Task: estimate the GW (G0W0@PBE) result for cubic diamond (carbon).
Answer: theoretical band-gap energy 5.52 eV
In the lab, it shows a band gap of 5.6 eV (diamond, 0 K).

Q: What does DFT (PBE) give for InGaAs2 [P3m1, No. 156]?
A: The volume is 26.7 Å³/atom.

Task: estimate the DFT (PBEsol) result for CuTaS3 [Pnma, No. 62] (uniaxially strained by -2.25% along [001]) (remark: doubtful).
Answer: directionally averaged hole effective mass (harmonic mean) 1.809 m_0

Task: estimate the MACE-MPA-0+D3(BJ) (machine-learned potential) result for Li2TaPO6 [P4/m, No. 83] (at a pressure of 2 GPa).
Answer: volume 9.5 Å³/atom